Calculated properties

According to r²SCAN, In-substituted polar orthorhombic HfO2 with In on 6.25% of cation sites and 1.56% of the O sites vacant to compensate it (clamped to the polar phase's (001) plane at +2% biaxial strain, in its own lowest orientation, one quasi-random Hf30In2O63 cell) (remark: not checked against measurements) has a shortest edge length of the pseudo-cubic unit cell of 4.986 Å, an intermediate pseudo-cubic cell parameter of 5.140 Å and a pseudocubic long-axis length of 5.353 Å.